First-principles data

Q: What does GGA-PBEsol give for Ni₂Al [No. 62]?
A: The mean atomic volume is 11.2 Å³ per atom.

Q: What does HSE give for Sr₂ZrS₂Te₂ [No. 139]?
A: The mean atomic volume is 29.7 Å³ per atom.

Task: estimate the r²SCAN result for Mg₃CdPdPtCu₆ [No. 160].
Answer: mean atomic volume 14.8 Å³ per atom

Task: estimate the HSE result for InGaP₂ [No. 123].
Answer: mean atomic volume 18.8 Å³ per atom